With DFT (r2SCAN), we obtain for a neutral Ag vacancy (4-fold site) in Ba2Ag6As5 in I4/mmm (26-atom cell, from the pure elements) an E_form of 0.17 eV.